HSEsol predicts that dibarium silicide(010) surface [Pnma] (13.2 Å thin film) has a theoretical VBM–CBM gap of 0.35 eV. r2SCAN+rVV10 predicts that Ta4Ru2NiPdSn4 [I-4] has a theoretical VBM–CBM gap of 0.59 eV.